Formula	Symmetry	Theory	Result
BiLa2Sb2	Immm, no. 71	PBEsol+SOC	density of states within about 0.2 eV of the Fermi level 0.575 states/eV per atom
TaMoPtNi	Pmmm	r2SCAN	density of states within about 0.2 eV of the Fermi level 0.712 states/eV per atom; mean Fermi velocity 3.868 10⁵ m/s; Drude plasma energy (mean over directions) 5.288 eV; resistivity times mean free path, ρλ (mean over directions) 9.544 10⁻¹⁶ Ω m²